Computed values

Task: estimate the PBEsol result for Ru₂CuAl₃ (No. 65).
Answer: phonon-limited resistivity at 300 K 13.9 μΩ cm

Q: What does PBEsol give for SrPdO3 (P63mc)?
A: The volume is 13.7 Å³/atom.

Task: estimate the HSE06 result for AgMnAlTe₃ (No. 8) (remark: not the ground state; without LO-TO splitting).
Answer: highest zone-center phonon frequency 333 cm-1

Task: estimate the SevenNet-l3i5 (machine-learned potential) result for CoPtSi₂ (No. 31).
Answer: volume 13.5 Å³/atom